Simulation summary

According to r²SCAN, double perovskite Sr2CaTeO6 has a lattice thermal conductivity along the most conductive direction at room temperature (BTE, r2SCAN) of 2.93 W m-1 K-1.
At the Meep, on r²SCAN with the gap of HSE06 level, RbSr2BiO5 (#71) shows a WGP extinction ratio at λ = 248 nm of 5.3 dB and a transmittance of the wire-grid polarizer at 248 nm of 73 %.